Q: What does DFT (r2SCAN) give for rhombohedral CoAl₂VO₆ (space group R3)?
A: The magnetization M is 0.00 μB/atom.

Q: What does the study of a defect (r2SCAN+rVV10, against HSE06's band edges) give for a H interstitial defect (Hᵢ) in tetragonal Ag₂WTe₄ (space group I4̄2m)?
A: The formation energy of the defect with the Fermi level at mid-gap, under growth conditions that favour it is 1.62 eV.

Task: estimate the DFT (r2SCAN) result for Ta2VC3 (space group P-3m1).
Answer: largest atom-resolved magnetic moment 0.69 Bohr magnetons, magnetic polarization J 0.00 T, absolute DOS spin polarization at EF 0.00 % and energy by which FM order is favored over the best competing order -26 meV per magnetic atom

Task: estimate the DFT (r2SCAN) result for monoclinic CuMg₁₆Hg₁₆S₃₂ (space group P2) (spin polarization neglected).
Answer: formation energy -0.89 eV atom⁻¹